Relaxed structures from a DFT study of Pd on Si's site in SiC (P63mc); 4H polytype, on the Si site with 4 C at 1.89 to 1.90 Å

They can include metastable forms, forms that only their symmetry keeps from distorting, and reference structures, such as a clean host or a free molecule. Many lattices were held, and may come from another functional. Learned potentials proposed many of the starting structures, and made any amorphous part.

A supercell with the defect (80 C, 1 Pd and 79 Si atoms, charge +2), relaxed in r2SCAN:
160
Lattice="-6.1558 10.6622 0 7.6948 -2.6655 -10.0772 -12.3116 -5.3311 0" pbc="T T T"
C -6.167 -5.326 -8.193
C -3.191 -5.259 -8.238
C -7.697 -2.667 -8.189
C -4.628 -2.66 -8.195
C -1.538 -2.654 -8.19
C 1.547 -2.659 -8.193
C 4.614 -2.665 -8.189
C -9.235 -0.011 -8.192
C -6.158 -0.013 -8.194
C -3.076 0.002 -8.189
C 0.003 0.004 -8.191
C 3.077 0.001 -8.192
C -7.695 2.527 -8.239
C -10.779 2.662 -8.189
C -4.609 2.663 -8.189
C -1.536 2.666 -8.19
C 1.54 2.665 -8.192
C -3.067 5.337 -8.193
C -0.001 5.331 -8.191
C -6.041 5.4 -8.24
Si -6.164 -3.552 -7.552
Si -7.699 -0.895 -7.552
Si -1.536 -0.871 -7.555
Si 1.538 -0.876 -7.554
Si 4.605 -0.893 -7.554
Si -3.064 1.774 -7.554
Si 0.002 1.78 -7.557
Si 3.075 1.778 -7.557
Pd -7.698 4.441 -7.585
Si -1.53 4.437 -7.553
Si 1.53 4.435 -7.555
Si -3.076 7.111 -7.552
Si -0.013 7.101 -7.555
Si -4.663 -6.243 -7.538
Si -3.075 -3.5 -7.536
Si -0.001 -3.504 -7.539
Si -4.606 -0.881 -7.548
Si -9.278 1.749 -7.537
Si -6.112 1.754 -7.536
Si -4.574 4.421 -7.539
C -7.699 -6.22 -5.664
C -9.236 -3.553 -5.664
C -6.157 -3.553 -5.662
C -3.082 -3.544 -5.657
C -10.776 -0.89 -5.664
C -7.696 -0.888 -5.662
C -4.616 -0.886 -5.661
C -1.54 -0.886 -5.663
C 1.536 -0.885 -5.664
C -12.314 1.777 -5.662
C -9.241 1.771 -5.658
C -6.151 1.772 -5.658
C -3.078 1.777 -5.662
C -0.002 1.777 -5.664
C -10.783 4.442 -5.659
C -4.609 4.442 -5.658
C -1.537 4.442 -5.662
C -6.156 7.116 -5.659
C -3.079 7.109 -5.661
C -7.696 4.441 -5.548
Si -6.169 -5.328 -5.036
Si -7.699 -2.666 -5.042
Si -4.626 -2.658 -5.033
Si -1.539 -2.655 -5.027
Si -9.239 -0.012 -5.036
Si -6.156 -0.009 -5.033
Si -3.076 0.002 -5.034
Si -0.001 0.003 -5.039
Si 3.076 0.003 -5.043
Si -7.697 2.617 -5.025
Si -10.782 2.661 -5.028
Si -4.608 2.662 -5.027
Si -1.537 2.666 -5.038
Si 1.537 2.663 -5.043
Si -3.065 5.336 -5.032
Si 0 5.33 -5.038
Si -9.276 5.355 -5.027
Si -6.114 5.356 -5.026
Si -4.609 8.006 -5.036
Si -1.539 7.998 -5.038
C -9.235 -5.332 -3.153
C -10.775 -2.666 -3.153
C -7.695 -2.665 -3.152
C -12.312 0.001 -3.15
C -9.235 0.001 -3.151
C -0.003 -0.001 -3.152
C -13.849 2.665 -3.151
C -1.541 2.664 -3.15
C -12.312 5.33 -3.151
C -4.618 7.997 -3.151
C -4.616 -2.665 -3.148
C -6.155 0 -3.15
C -3.078 0 -3.148
C -10.774 2.665 -3.147
C -7.695 2.665 -3.144
C -4.616 2.665 -3.147
C -9.233 5.33 -3.146
C -6.156 5.33 -3.144
C -3.076 5.331 -3.148
C -7.695 7.997 -3.147
Si -10.778 -4.445 -2.536
Si -7.693 -4.445 -2.534
Si -12.315 -1.777 -2.534
Si -9.235 -1.775 -2.535
Si -6.155 -1.775 -2.53
Si -3.078 -1.774 -2.517
Si -13.849 0.888 -2.52
Si -10.774 0.887 -2.519
Si -7.694 0.88 -2.517
Si -4.614 0.887 -2.518
Si -1.54 0.888 -2.52
Si -15.389 3.551 -2.533
Si -12.313 3.553 -2.519
Si -9.237 3.551 -2.517
Si -6.151 3.551 -2.517
Si -3.075 3.554 -2.518
Si -10.779 6.223 -2.518
Si -7.694 6.224 -2.517
Si -4.608 6.223 -2.516
Si -6.155 8.887 -2.519
C -10.776 -4.445 -0.633
C -12.321 -1.772 -0.631
C -9.233 -1.772 -0.633
C -6.145 -1.771 -0.629
C -13.851 0.888 -0.625
C -10.772 0.889 -0.624
C -7.694 0.889 -0.625
C -4.616 0.889 -0.624
C -1.539 0.888 -0.623
C -15.389 3.541 -0.632
C -12.31 3.554 -0.623
C -9.232 3.554 -0.625
C -6.155 3.555 -0.626
C -3.078 3.555 -0.623
C -13.846 6.216 -0.633
C -10.77 6.219 -0.624
C -7.694 6.219 -0.626
C -4.616 6.218 -0.623
C -9.233 8.886 -0.624
C -6.155 8.885 -0.624
Si -10.773 -2.664 -0.061
Si -7.694 -2.665 -0.06
Si -15.389 5.327 -0.061
Si -12.312 0.006 -0.008
Si -9.234 0.008 -0.006
Si -6.154 0.006 -0.005
Si -3.08 -0.001 -0.001
Si -0.007 -0.005 -0.006
Si -13.845 2.662 -0.008
Si -10.77 2.667 -0.002
Si -7.693 2.668 -0.002
Si -4.618 2.666 -0.002
Si -1.546 2.662 -0.005
Si -12.304 5.328 -0.005
Si -9.23 5.33 -0.001
Si -6.156 5.331 -0.002
Si -3.078 5.33 -0.001
Si -10.766 7.994 -0.004
Si -7.696 7.995 -0.002
Si -4.622 7.992 -0.005
